First-principles data

Calculations on perovskite SrTiO3 with 1 Ca for Sr and 1 Hf for Ti in 8 formula units (one quasi-random cell, stress-free) with DFT (PBEsol) (remark: not checked against measurements; the perovskite cell's tilts and polarity may come from its cation order) yield a ΔE vs. 0.875 SrTiO3 (perovskite) + 0.125 CaHfO3 (perovskite) of 63.8 meV per formula unit.